GFN1-xTB (tight binding) predicts that orthorhombic Ti$_3$HfO$_8$ (Cmmm) (-1% uniaxial strain parallel to [100]) (remark: doubtful) has an electron effective mass of 1.38 mₑ.